Computed values

Crystal & Functional & Binding energy between the layers [meV Å⁻²] & vdW gap width [angstrom] & Interlayer dipole step [eV] \\
\hline
2D heterostructure In2Se3-oct/GaS & r²SCAN+rVV10 & 12.1 & 3.65 & 0.0933 \\
WTe2 on PtTe2 & r²SCAN+rVV10 & 15.7 & 3.86 & -0.135 \\
PtTe2 on WS2 & r²SCAN+rVV10 & 15.9 & 3.60 & -0.0335 \\
2D heterostructure HfS₂/ZrS₂ & r²SCAN+rVV10 & 13.7 & 3.31 & -0.0228 \\
2D heterostructure PtSeS/PdSe₂ & r²SCAN+rVV10 & 15.8 & 3.16 & 0.200 \\
2D heterostructure ZrS₂/HfSe₂ & r²SCAN+rVV10 & 13.7 & 3.35 & 0.0377 \\
PtSeS on HfSeS & r²SCAN+rVV10 & 14.3 & 3.29 & 0.0371 \\
2D heterostructure SiH/BiTeBr & r²SCAN+rVV10 & 6.95 & 2.71 & 0.00463 \\